Simulation summary

Calculations on MoSBr [F-43m] with r²SCAN yield a one-dimensional r.m.s. amplitude of vibration of molybdenum atoms at 298 K of 0.070 Å, a one-dimensional r.m.s. amplitude of vibration of sulfur atoms at 298 K of 0.083 Å and a one-dimensional r.m.s. amplitude of vibration of bromine atoms at 298 K of 0.086 Å.
With r²SCAN, we obtain for Rb5SiO4(OH) [C2/m] a one-dimensional r.m.s. amplitude of vibration of rubidium atoms at 298 K of 0.138 Å, a one-dimensional r.m.s. amplitude of vibration of hydrogen atoms at 298 K of 0.238 Å, a one-dimensional r.m.s. amplitude of vibration of silicon atoms at 298 K of 0.100 Å and a one-dimensional r.m.s. amplitude of vibration of oxygen atoms at 298 K of 0.135 Å.
With r²SCAN, we obtain for PtCuO₂ [Pmna] a one-dimensional r.m.s. amplitude of vibration of copper atoms at 298 K of 0.078 Å, a one-dimensional r.m.s. amplitude of vibration of platinum atoms at 298 K of 0.061 Å and a one-dimensional r.m.s. amplitude of vibration of oxygen atoms at 298 K of 0.073 Å.
Calculations on Pt2SeS3 [C2/m] with r²SCAN+rVV10 yield a one-dimensional r.m.s. amplitude of vibration of platinum atoms at 298 K of 0.072 Å, a one-dimensional r.m.s. amplitude of vibration of selenium atoms at 298 K of 0.082 Å and a one-dimensional r.m.s. amplitude of vibration of sulfur atoms at 298 K of 0.083 Å.
With r²SCAN+rVV10, we obtain for SrAs [P-62m] a one-dimensional r.m.s. amplitude of vibration of strontium atoms at 298 K of 0.097 Å and a one-dimensional r.m.s. amplitude of vibration of arsenic atoms at 298 K of 0.098 Å.
With r²SCAN, we obtain for rubidium hexafluorosilicate (Rb₂SiF₆) [Fm-3m] a one-dimensional r.m.s. amplitude of vibration of rubidium atoms at 298 K of 0.147 Å, a one-dimensional r.m.s. amplitude of vibration of silicon atoms at 298 K of 0.129 Å and a one-dimensional r.m.s. amplitude of vibration of fluorine atoms at 298 K of 0.159 Å.
Calculations on matlockite-type BaClF [P4/nmm] with r²SCAN yield a one-dimensional r.m.s. amplitude of vibration of barium atoms at 298 K of 0.099 Å, a one-dimensional r.m.s. amplitude of vibration of chlorine atoms at 298 K of 0.123 Å and a one-dimensional r.m.s. amplitude of vibration of fluorine atoms at 298 K of 0.114 Å.
Calculations on CuLu₃O₆ [P-1] with r²SCAN yield a one-dimensional r.m.s. amplitude of vibration of lutetium atoms at 298 K of 0.073 Å, a one-dimensional r.m.s. amplitude of vibration of copper atoms at 298 K of 0.062 Å and a one-dimensional r.m.s. amplitude of vibration of oxygen atoms at 298 K of 0.077 Å.
With r²SCAN, we obtain for Sr4PbO5 [I4] a one-dimensional r.m.s. amplitude of vibration of strontium atoms at 298 K of 0.085 Å, a one-dimensional r.m.s. amplitude of vibration of lead atoms at 298 K of 0.111 Å and a one-dimensional r.m.s. amplitude of vibration of oxygen atoms at 298 K of 0.099 Å.
With r²SCAN, we obtain for AlCu₂BS₄ [I-4] a one-dimensional r.m.s. amplitude of vibration of copper atoms at 298 K of 0.107 Å, a one-dimensional r.m.s. amplitude of vibration of aluminum atoms at 298 K of 0.081 Å, a one-dimensional r.m.s. amplitude of vibration of boron atoms at 298 K of 0.080 Å and a one-dimensional r.m.s. amplitude of vibration of sulfur atoms at 298 K of 0.077 Å.
Calculations on lithium hexafluorobismuthate (LiBiF₆) [R-3] with r²SCAN yield a one-dimensional r.m.s. amplitude of vibration of lithium atoms at 298 K of 0.142 Å, a one-dimensional r.m.s. amplitude of vibration of bismuth atoms at 298 K of 0.104 Å and a one-dimensional r.m.s. amplitude of vibration of fluorine atoms at 298 K of 0.139 Å.
With r²SCAN, we obtain for TiAl₁₀Ba₃O₂₀ [C2/m] a one-dimensional r.m.s. amplitude of vibration of barium atoms at 298 K of 0.089 Å, a one-dimensional r.m.s. amplitude of vibration of aluminum atoms at 298 K of 0.065 Å, a one-dimensional r.m.s. amplitude of vibration of titanium atoms at 298 K of 0.065 Å and a one-dimensional r.m.s. amplitude of vibration of oxygen atoms at 298 K of 0.082 Å.
With r²SCAN+U, we obtain for Ti₄La₃BaO₁₂ [P1] a one-dimensional r.m.s. amplitude of vibration of barium atoms at 298 K of 0.073 Å, a one-dimensional r.m.s. amplitude of vibration of lanthanum atoms at 298 K of 0.079 Å, a one-dimensional r.m.s. amplitude of vibration of titanium atoms at 298 K of 0.061 Å and a one-dimensional r.m.s. amplitude of vibration of oxygen atoms at 298 K of 0.086 Å.
With r²SCAN, we obtain for Ru₂YSi₂ [I4/mmm] a one-dimensional r.m.s. amplitude of vibration of yttrium atoms at 298 K of 0.078 Å, a one-dimensional r.m.s. amplitude of vibration of ruthenium atoms at 298 K of 0.059 Å and a one-dimensional r.m.s. amplitude of vibration of silicon atoms at 298 K of 0.066 Å.
With r²SCAN, we obtain for TiNiSi-type CoMnSi a one-dimensional r.m.s. amplitude of vibration of manganese atoms at 298 K of 0.072 Å, a one-dimensional r.m.s. amplitude of vibration of cobalt atoms at 298 K of 0.062 Å and a one-dimensional r.m.s. amplitude of vibration of silicon atoms at 298 K of 0.067 Å.
Calculations on CdAg₂SiTe₄ [I-42m] with r²SCAN+rVV10 yield a one-dimensional r.m.s. amplitude of vibration of silver atoms at 298 K of 0.192 Å, a one-dimensional r.m.s. amplitude of vibration of cadmium atoms at 298 K of 0.161 Å, a one-dimensional r.m.s. amplitude of vibration of silicon atoms at 298 K of 0.115 Å and a one-dimensional r.m.s. amplitude of vibration of tellurium atoms at 298 K of 0.139 Å.
Calculations on Sr₃Li₄Si₂N₆ [C2/m] with r²SCAN yield a one-dimensional r.m.s. amplitude of vibration of lithium atoms at 298 K of 0.108 Å, a one-dimensional r.m.s. amplitude of vibration of strontium atoms at 298 K of 0.097 Å, a one-dimensional r.m.s. amplitude of vibration of silicon atoms at 298 K of 0.062 Å and a one-dimensional r.m.s. amplitude of vibration of nitrogen atoms at 298 K of 0.078 Å.
With r²SCAN, we obtain for CrB-type NbB [Cmcm] a one-dimensional r.m.s. amplitude of vibration of niobium atoms at 298 K of 0.044 Å and a one-dimensional r.m.s. amplitude of vibration of boron atoms at 298 K of 0.062 Å.
With r²SCAN+rVV10, we obtain for Ga₂SeS₂ [I4₁md] a one-dimensional r.m.s. amplitude of vibration of gallium atoms at 298 K of 0.109 Å, a one-dimensional r.m.s. amplitude of vibration of selenium atoms at 298 K of 0.144 Å and a one-dimensional r.m.s. amplitude of vibration of sulfur atoms at 298 K of 0.106 Å.
Calculations on Fe₂Zr₃Si₃ [Cmcm] with r²SCAN yield a one-dimensional r.m.s. amplitude of vibration of zirconium atoms at 298 K of 0.064 Å, a one-dimensional r.m.s. amplitude of vibration of iron atoms at 298 K of 0.068 Å and a one-dimensional r.m.s. amplitude of vibration of silicon atoms at 298 K of 0.069 Å.
With r²SCAN, we obtain for europium hydride chloride (EuHCl) [P4/nmm] a one-dimensional r.m.s. amplitude of vibration of europium atoms at 298 K of 0.094 Å, a one-dimensional r.m.s. amplitude of vibration of hydrogen atoms at 298 K of 0.153 Å and a one-dimensional r.m.s. amplitude of vibration of chlorine atoms at 298 K of 0.107 Å.
Calculations on KCaBe₂B₂O₆F [P-31c] with r²SCAN yield a one-dimensional r.m.s. amplitude of vibration of potassium atoms at 298 K of 0.102 Å, a one-dimensional r.m.s. amplitude of vibration of calcium atoms at 298 K of 0.084 Å, a one-dimensional r.m.s. amplitude of vibration of beryllium atoms at 298 K of 0.080 Å, a one-dimensional r.m.s. amplitude of vibration of boron atoms at 298 K of 0.073 Å, a one-dimensional r.m.s. amplitude of vibration of oxygen atoms at 298 K of 0.088 Å and a one-dimensional r.m.s. amplitude of vibration of fluorine atoms at 298 K of 0.106 Å.
With r²SCAN+rVV10, we obtain for AlGeS [R-3m] a one-dimensional r.m.s. amplitude of vibration of aluminum atoms at 298 K of 0.103 Å, a one-dimensional r.m.s. amplitude of vibration of germanium atoms at 298 K of 0.108 Å and a one-dimensional r.m.s. amplitude of vibration of sulfur atoms at 298 K of 0.104 Å.
With r²SCAN, we obtain for IrRhSr₂O₈ [P-1] a one-dimensional r.m.s. amplitude of vibration of strontium atoms at 298 K of 0.091 Å, a one-dimensional r.m.s. amplitude of vibration of rhodium atoms at 298 K of 0.073 Å, a one-dimensional r.m.s. amplitude of vibration of iridium atoms at 298 K of 0.071 Å and a one-dimensional r.m.s. amplitude of vibration of oxygen atoms at 298 K of 0.100 Å.